DFT results

[r²SCAN] amorphous In-Ga-Zn-O (In:Ga:Zn = 1:3:2), Zn atom (bonded to 4 O; 2.95 Å from the defect) at an O vacancy holding one H (charge +1; as H on metal; the missing O was bonded to 1 In, 1 Ga and 2 Zn; nearest metals Ga at 1.7 Å, Zn at 2.1 Å, Zn at 2.3 Å, In at 2.8 Å and Ga at 3.5 Å) (remark: such values missed their lab check; a learned potential made the glass): QCC C_Q for Zn-67 = 18.1 MHz, EFG tensor asymmetry = 0.75
[HSE06 on r2SCAN geometries] amorphous In-Ga-Zn-O (In:Ga:Zn = 1:1:2), Zn atom (bonded to 4 O; 3.64 Å from the defect) at interstitial H (charge +1; as a hydroxyl; nearest metals Zn at 2.3 Å, In at 2.6 Å, In at 2.8 Å, Ga at 2.8 Å and Zn at 3.3 Å) (remark: such values missed their lab check; a learned potential made the glass; the sign means little, as η is near 1): QCC C_Q for Zn-67 = -23.7 MHz
[LAK on r2SCAN geometries] amorphous In-Zn oxide (In:Zn = 1:5), Zn atom (bonded to 5 O at 1.95 to 2.24 Å), defect-free, quenched sample 2 (remark: such values missed their lab check; a learned potential made the glass): QCC C_Q for Zn-67 = -18.5 MHz
[r²SCAN] amorphous InGaZnO4 generated with a cooling rate of 3 K/ps, Zn atom (bonded to 4 O at 1.89 to 2.15 Å), melt-quench model no. 2, without defects (remark: such values missed their lab check; a learned potential made the glass): QCC C_Q for Zn-67 = -31.6 MHz, EFG tensor asymmetry = 0.84
[HSE06 on r2SCAN geometries] amorphous In-Ga-Zn-O (In:Ga:Zn = 1:1:4), Zn atom (bonded to 4 O at 1.91 to 2.04 Å) (the lower in coupling of 2 such), melt-quench model no. 3, without defects (remark: such values missed their lab check; a learned potential made the glass): QCC C_Q for Zn-67 = 14.7 MHz
[r²SCAN] amorphous Ga-Zn oxide (Ga:Zn = 1:5), Zn atom (bonded to 4 O; 3.25 Å from the defect) at an O vacancy holding one H (charge -1; as H on metal; the missing O was bonded to 1 Ga and 3 Zn; nearest metals Zn at 1.4 Å, Zn at 1.9 Å, Zn at 2.0 Å, Ga at 2.3 Å and Zn at 3.3 Å) (remark: such values missed their lab check; a learned potential made the glass; it may ionize in a larger cell; metals trap two of the electrons, and in HSE06 such forms are almost never as stable as charge +1): QCC C_Q for Zn-67 = 29.5 MHz, EFG tensor asymmetry = 0.56
[r²SCAN] amorphous In-Ga-Zn-O (In:Ga:Zn = 5:1:3), Zn atom (bonded to 4 O at 1.91 to 2.07 Å), melt-quench model no. 1, without defects (remark: such values missed their lab check; a learned potential made the glass): QCC C_Q for Zn-67 = -23.0 MHz, EFG tensor asymmetry = 0.47
[HSE06 on r2SCAN geometries] amorphous In-Zn-O with In:Zn = 1:2, Zn atom (bonded to 4 O; 3.14 Å from the defect) at interstitial H (charge -1; as a hydroxyl; nearest metals Zn at 2.5 Å, Zn at 2.5 Å, Zn at 2.7 Å, In at 2.9 Å and Zn at 3.1 Å) (remark: such values missed their lab check; a learned potential made the glass; it may ionize in a larger cell; metals trap two of the electrons, and in HSE06 such forms are almost never as stable as charge +1; includes a lasting rearrangement of the glass): QCC C_Q for Zn-67 = 39.0 MHz
[HSE06 on r2SCAN geometries] amorphous Ga-Zn-O with Ga:Zn = 1:1, Zn atom (bonded to 4 O; 3.74 Å from the defect) at interstitial H (charge -1; as H on metal; nearest metals Ga at 1.6 Å, Zn at 2.4 Å, Ga at 3.0 Å, Ga at 3.2 Å and Zn at 3.3 Å) (remark: such values missed their lab check; a learned potential made the glass; usually not the lowest form at this charge): QCC C_Q for Zn-67 = 25.7 MHz
[HSE06 on r2SCAN geometries] amorphous In-Ga-Zn-O (In:Ga:Zn = 1:3:6), Zn atom (bonded to 4 O; 2.95 Å from the defect) at an O vacancy holding one H (charge -1; as H on metal; the missing O was bonded to 1 In and 2 Zn; nearest metals Zn at 1.8 Å, In at 2.1 Å, Zn at 2.8 Å, Zn at 2.8 Å and Zn at 3.0 Å) (remark: such values missed their lab check; a learned potential made the glass; it may ionize in a larger cell; metals trap two of the electrons, and in HSE06 such forms are almost never as stable as charge +1): QCC C_Q for Zn-67 = -19.7 MHz
[HSE06 on r2SCAN geometries] amorphous In-Ga-Zn-O (In:Ga:Zn = 2:1:2), Zn atom (bonded to 4 O; 2.76 Å from the defect) at interstitial H (charge +1; as a hydroxyl; nearest metals In at 2.6 Å, In at 2.7 Å, Zn at 2.7 Å, Zn at 2.8 Å and Zn at 3.0 Å) (remark: such values missed their lab check; a learned potential made the glass): QCC C_Q for Zn-67 = -24.5 MHz
[HSE06 on r2SCAN geometries] amorphous In-Ga-Zn-O (In:Ga:Zn = 5:1:6), Zn atom (neighbours O at 1.93, 1.94 and 2.05 Å; H at 1.66 Å; nearest metal Zn at 2.92 Å; 1.66 Å from the defect) at interstitial H (charge -1; as H on metal; nearest metals Zn at 1.7 Å, In at 2.0 Å, In at 2.6 Å, Zn at 3.0 Å and Ga at 3.1 Å) (remark: such values missed their lab check; a learned potential made the glass; usually not the lowest form at this charge): QCC C_Q for Zn-67 = 9.4 MHz, EFG tensor asymmetry = 0.53
[HSE06 on r2SCAN geometries] amorphous In-Ga-Zn oxide (In:Ga:Zn = 10:1:1), Zn atom (bonded to 4 O; 3.51 Å from the defect) at an O vacancy holding one H (charge -1; as H on metal; the missing O was bonded to 4 In; nearest metals In at 2.2 Å, In at 2.4 Å, In at 2.5 Å, In at 2.6 Å and In at 2.6 Å) (remark: such values missed their lab check; a learned potential made the glass; it may ionize in a larger cell; metals trap two of the electrons, and in HSE06 such forms are almost never as stable as charge +1): QCC C_Q for Zn-67 = -16.0 MHz
[r²SCAN] amorphous In-Ga-Zn-O (In:Ga:Zn = 3:1:2), Zn atom (bonded to 4 O at 1.89 to 2.16 Å), melt-quench model no. 7, without defects (remark: such values missed their lab check; a learned potential made the glass; the sign means little, as η is near 1): QCC C_Q for Zn-67 = -29.1 MHz, EFG tensor asymmetry = 0.94
[LAK on r2SCAN geometries] amorphous In-Ga-Zn-O (In:Ga:Zn = 2:1:1), Zn atom (bonded to 4 O; 3.53 Å from the defect) at interstitial H (charge +1; as a hydroxyl; nearest metals Ga at 2.5 Å, In at 2.7 Å, In at 3.0 Å, In at 3.3 Å and Zn at 3.5 Å) (remark: such values missed their lab check; a learned potential made the glass): QCC C_Q for Zn-67 = 26.7 MHz
[HSE06 on r2SCAN geometries] amorphous In-Ga-Zn-O (In:Ga:Zn = 2:1:3), Zn atom (bonded to 4 O; 2.45 Å from the defect) at an O vacancy (charge 0; the missing O was bonded to 2 In and 2 Zn; nearest metals Zn at 1.6 Å, In at 1.7 Å, In at 2.4 Å, Zn at 2.4 Å and Zn at 3.7 Å) (remark: such values missed their lab check; a learned potential made the glass): QCC C_Q for Zn-67 = 25.1 MHz
[LAK on r2SCAN geometries] amorphous In-Zn-O with In:Zn = 1:3, Zn atom (bonded to 5 O; 3.94 Å from the defect) at an O vacancy holding one H (charge +1; as H on metal; the missing O was bonded to 1 In and 3 Zn; nearest metals Zn at 1.9 Å, In at 2.1 Å, Zn at 2.3 Å, Zn at 2.8 Å and Zn at 3.2 Å) (remark: such values missed their lab check; a learned potential made the glass): QCC C_Q for Zn-67 = 16.0 MHz
[r²SCAN] amorphous In-Ga-Zn-O (In:Ga:Zn = 4:2:3), Zn atom (bonded to 4 O; 3.09 Å from the defect) at an O vacancy (charge +2; the missing O was bonded to 2 In and 1 Zn; nearest metals Zn at 2.0 Å, In at 2.4 Å, In at 2.6 Å, In at 3.1 Å and Zn at 3.1 Å) (remark: such values missed their lab check; a learned potential made the glass): QCC C_Q for Zn-67 = 31.3 MHz, EFG tensor asymmetry = 0.60
[r²SCAN] amorphous Ga-Zn-O with Ga:Zn = 1:2, Zn atom (bonded to 4 O; 3.02 Å from the defect) at an O vacancy holding two H (charge 0; as two H on metals; the missing O was bonded to 2 Ga and 1 Zn; nearest metals Ga at 1.8 Å, Zn at 2.0 Å, Zn at 2.5 Å, Zn at 2.6 Å and Zn at 3.5 Å) (remark: such values missed their lab check; a learned potential made the glass; includes a lasting rearrangement of the glass): QCC C_Q for Zn-67 = 12.9 MHz, EFG tensor asymmetry = 0.83
[LAK on r2SCAN geometries] amorphous In-Zn-O with In:Zn = 5:1, Zn atom (bonded to 4 O; 2.95 Å from the defect) at interstitial H (charge -1; as H on metal; nearest metals In at 1.9 Å, In at 2.3 Å, Zn at 2.6 Å, Zn at 2.9 Å and In at 3.2 Å) (remark: such values missed their lab check; a learned potential made the glass; usually not the lowest form at this charge): QCC C_Q for Zn-67 = 25.7 MHz